Simulation summary

* trigonal S3Sc2Y (P-3m1, #164): PBEsol volume 18.2 Å³/atom
* orthorhombic C4H6I2N2Zn (Cmcm, #63), P = 4 GPa: rVV10 mean electron mass 1.33 m_e
* tetragonal AgNb8 (I4/mmm, #139): r²SCAN bulk modulus 170 GPa
* trigonal Ag2Li7 (P-31m, #162): MS2 density of states within about 0.2 eV of the Fermi level 0.365 states/eV per atom
* Mg2BeCd3Te6 (P3m1), -1.5% biaxial strain in the (0001) plane: r²SCAN hole mass (harmonic mean over directions) 0.343 m_e, energy relative to the unstrained cell 3.527 meV/atom, mean in-plane stress, positive in tension -1.097 GPa
* trigonal Cs2NiO6Te (P-3m1, #164): r²SCAN bulk modulus 39 GPa
* monoclinic PtS6Sn2 (C2/m, #12), P = 6 GPa: HSE06+D3(BJ) calculated band gap 1.44 eV
* stibnite Sb2S3 (Pnma), +1.5% biaxial strain in the (100) plane: rev-vdW-DF2 hole mass (harmonic mean over directions) 0.860 m_e, energy relative to the unstrained cell 2.800 meV/atom, mean in-plane stress, positive in tension 1.226 GPa
* tetragonal Hf2La4O (I4/mmm, #139): r²SCAN volume 29.6 Å³/atom
* monoclinic Ga2SSe2 (C2/m, #12): PBEsol volume 21.2 Å³/atom
* PbO (P4/nmm): HSE06@PBE calculated band gap 2.51 eV; vs observed: band gap 1.96 eV (α, direct)
* tetragonal Au5Co4 (I4/mmm, #139), ferromagnetic order: PBEsol energy of formation 0.21 eV/atom
* monoclinic Pb5SSe4 (C2/m, #12), (001) biaxial strain, ε = +2%: PET-MAD-S 1.6 (machine-learned potential) energy relative to the unstrained cell 5.796 meV/atom, mean in-plane stress, positive in tension 1.582 GPa
* triclinic AlBrI2 (P-1, #2), P = 2 GPa: PET-OMat-S+D3(BJ) (machine-learned potential) volume 33.0 Å³/atom
* cubic Au7Ir (Fm-3m, #225): r²SCAN volume 17.1 Å³/atom
* hexagonal CdK2 (P6/mmm, #191), with the lattice vectors of K2Ag: r²SCAN+SOC (remark: doubtful) density of states within about 0.2 eV of the Fermi level 0.749 states/eV per atom, mean Fermi velocity 4.891 10⁵ m/s
* rhombohedral NbO4Zr (R-3m, #166): LDA density of states within about 0.2 eV of the Fermi level 1.032 states/eV per atom
* FePdF6 (R-3): r²SCAN calculated band gap 0.00 eV
* trigonal Sc2Se3Y (P-3m1, #164), with the lattice vectors of YSc2S3: PBEsol density of states within about 0.2 eV of the Fermi level 0.443 states/eV per atom
* tetragonal BaMgTe2 (P4/mmm, #123): PBEsol shear modulus (Hill average) 18.34 GPa, Young's modulus (Hill average) 47.11 GPa, elastic constant C11 60.92 GPa, elastic constant C12 34.80 GPa, elastic constant C13 13.20 GPa, elastic constant C33 82.90 GPa
* trigonal NiO9Sb2Sr3 (P-3m1, #164): r²SCAN volume 12.7 Å³/atom
* monoclinic Co2Ge3La2PbSi2 (C2, #5): r²SCAN lattice constant a 6.228 Å, lattice constant b 9.902 Å, lattice constant c 6.240 Å, density 7.573 g/cm³, mean distance to the nearest neighbour 2.469 Å
* MgHg2ZnS4 (R3m): WC energy of formation -0.79 eV/atom
* tetragonal Ag3Al3Co2 (P4/mmm, #123), P = 7.5 GPa: PBEsol density of states within about 0.2 eV of the Fermi level 0.458 states/eV per atom, spin polarisation near the Fermi level 6.94 %, largest spin moment on one atom 0.427 μB, magnetocrystalline anisotropy (positive for an easy axis) -0.001 meV/atom, magnetocrystalline anisotropy per volume (positive for an easy axis) -0.017 MJ/m³, orbital moment of the most magnetic element 0.020 μB
* monoclinic S5TaTeZr2 (Cm, #8): r²SCAN+D3(BJ) shortest distance from Te to its first shell of neighbours 2.884 Å, longest distance from Te to its first shell of neighbours 2.896 Å
* C18H10Cl2O2S2 (P-1), -2.4% uniaxial strain along [100]: HSE06+D3(BJ) (remark: doubtful) mean electron mass 6.25 m_e
* tetragonal Fe4N3 (I4/mmm, #139), treated as non-magnetic: rMS-RPBEl density of states within about 0.4 eV of the Fermi level 1.469 states/eV per atom
* LuCr2AlO6 (R3): PBEsol (remark: doubtful) mean electron mass 2.43 m_e
* tetragonal AgAu2Sb (P4/mmm, #123): PBEsol energy of formation 0.11 eV/atom
* monoclinic AlCl6Co (C2/c, #15): optB88-vdW volume 20.7 Å³/atom
* orthorhombic Ni2P2Y (Fddd, #70): BEEF-vdW density of states within about 0.2 eV of the Fermi level 0.380 states/eV per atom
* trigonal Hf4S9SeZr (P3m1, #156): TASK calculated band gap 1.13 eV